Calculations on a defect pair of a single vacancy and an interstitial Li atom (V_Si–Liᵢ) in c-Si (charge +1, spin 1, about Cs symmetry, nucleus: Si with 3 Si at 2.35 to 2.36 Å, 3.97 Å from the atom with the most spin) with PBEsol on HSE06 geometries (remark: rough, as it's sensitive to the k-mesh; the isotropic part lacks core polarization) yield an isotropic ²⁹Si hyperfine coupling a of -1.93 MHz and an axial ²⁹Si hyperfine coupling b (A∥ = a + 2b) of 1.64 MHz.